Crystal & System & Method & Remark & Mean internuclear distance r of the bonds taking part in the stretch [Å] \\
\hline
α-cristobalite SiO2(101) with 4.9 single silanols per nm² & band of the Si-O stretch of OH bonded to Si (mixed with the motion of the slab's own bonds; the higher in wavenumber of 2 such; 2 modes per cell) at the reacting site after the step O-HfCl3* + H2O → O-HfCl2(OH)* + HCl (earlier: HfCl4 binds at O-H and loses Cl as HCl), 1.6 nm² cell & PBEsol & the product may have lower forms & 1.621 \\